First-principles data

Q: What does B3LYP-D4/C-PCM give for the reaction intermediate for cleavage of the Ta–O bond in TaO(OH)2-OTaO(OH)2 (Ta2O5 cluster model) by HF in aqueous solution (2 further explicit waters, etchant at 1 mol/L, a path on which the metal first binds the new group; at this point: with the bond whole and a new group other than water on the metal)?
A: The length of the Ta–O bond to the leaving group is 1.926 Å, the Ta-F bond length (entering group) is 1.965 Å and the angle between the newly formed bond and the leaving-group bond is 92 degrees.